First-principles data

- MnNiF4 [Cmmm], copper on the nickel site, 1 in 4: DFT-PBEsol cell parameter a 6.650 Å, b-axis length 6.689 Å, c-axis length 3.175 Å, average bond length at the dopant site (6 nearest neighbors) 2.089 Å, volume change per atom 0.017 %